First-principles data

Q: What does GGA-PBE give for Ca4CdHgLi2 (R-3m)?
A: The lowest zone-center optical phonon frequency (negative if imaginary) is 50.00 1/cm.

Q: What does GGA-PBEsol give for Ge2Ru (Fm-3m)?
A: The lowest zone-center optical phonon frequency (negative if imaginary) is 153.5 1/cm.